Computed values

Formula, Space group, Functional, Remark, Result
Mn5P3N8, P1, r²SCAN, -, maximum on-site magnetic moment 3.87 Bohr magnetons; magnetization 0.00 T
FeV2Se4, C2/m, r²SCAN, -, maximum on-site magnetic moment 3.50 Bohr magnetons; magnetization 0.00 T; absolute spin polarisation at the Fermi level 0.0 %; magnetic energy difference ΔE = E_other − EFM (lowest-energy other order) -9 meV per magnetic atom
CuCo2O4, Fd-3m, GGA-PBE, -, maximum on-site magnetic moment 0.26 Bohr magnetons; magnetization 0.17 T; absolute spin polarisation at the Fermi level 94 %; magnetic energy difference ΔE = E_other − EFM (lowest-energy other order) 14 meV per magnetic atom
TlVMoCl6, P3m1, r²SCAN+U, -, maximum on-site magnetic moment 2.43 Bohr magnetons; magnetization 0.00 T
TiMn3Co4, Im-3m, r²SCAN, -, maximum on-site magnetic moment 3.18 Bohr magnetons; magnetization 1.60 T; absolute spin polarisation at the Fermi level 78 %; magnetic energy difference ΔE = E_other − EFM (lowest-energy other order) 127 meV per magnetic atom
CeYb4O5, R-3m, r²SCAN+U, the magnetic order is undecided, maximum on-site magnetic moment 0.94 Bohr magnetons; magnetization 0.10 T; absolute spin polarisation at the Fermi level 31 %
Li2NpAs2, I4/mmm, GGA-PBE, -, maximum on-site magnetic moment 3.59 Bohr magnetons; magnetization 0.00 T; absolute spin polarisation at the Fermi level 0.0 %; magnetic energy difference ΔE = E_other − EFM (lowest-energy other order) -25 meV per magnetic atom
GdBi2O4I, P4/mmm, GGA-PBE, -, maximum on-site magnetic moment 6.84 Bohr magnetons; magnetization 0.00 T; magnetic energy difference ΔE = E_other − EFM (lowest-energy other order) -1 meV per magnetic atom
RbCuCl3, I4/mcm, r²SCAN+rVV10, -, maximum on-site magnetic moment 0.43 Bohr magnetons; magnetization 0.00 T
Gd2Be2O5, C2/c, r²SCAN, -, maximum on-site magnetic moment 6.85 Bohr magnetons; magnetization 0.00 T; magnetic energy difference ΔE = E_other − EFM (lowest-energy other order) -3 meV per magnetic atom
LiEuAs, Pnma, r²SCAN+rVV10, -, maximum on-site magnetic moment 6.85 Bohr magnetons; magnetization 1.27 T; absolute spin polarisation at the Fermi level 100 %; magnetic energy difference ΔE = E_other − EFM (lowest-energy other order) 18 meV per magnetic atom
BaCrO2, Cmcm, r²SCAN+U+rVV10, -, maximum on-site magnetic moment 2.86 Bohr magnetons; magnetization 0.00 T; magnetic energy difference ΔE = E_other − EFM (lowest-energy other order) -132 meV per magnetic atom